Simulation summary

## Cl-doped Σ11 (113)[1-10] symmetric tilt grain boundary in fcc Ir, on an Ir site at a distance of 1.6 Å from the grain boundary plane, 1 solute atom per 0.86 nm² of boundary
r2SCAN results
remark: this method missed its lab check
segregation energy relative to a substitutional site in bulk Ir (negative = favorable segregation): -0.52 eV